{"compound": "melt-quenched amorphous InGaZnO4 (quench rate 270 K/ps)", "system": "Ga atom (bonded to 4 O; 2.92 Å from the defect) at an O vacancy (charge 0; the missing O was bonded to 2 In and 1 Ga; nearest metals In at 1.0 Å, In at 2.2 Å, Ga at 2.9 Å, Ga at 3.4 Å and Zn at 3.7 Å)", "method": "r²SCAN", "remark": "not checked against measurements; a learned potential made the glass; the structure isn't a minimum in HSE06; with the core hole its sign may differ", "initial-state Ga 1s binding energy relative to the average for gallium in the defect-free film [eV]": 0.13, "initial-state chemical shift of the Ga 1s XPS binding energy from the same atom's defect-free value [eV]": -0.18}